Calculated properties

formula  space group  functional  electrical resistivity of a square nanowire 8 nm wide at 300 K (r2SCAN) [micro-ohm cm]
nickel beryllium silicide (Ni3Be2Si3)  #160  r2SCAN  19.2
strontium copper silicide (SrCuSi)  #194  r2SCAN  23.6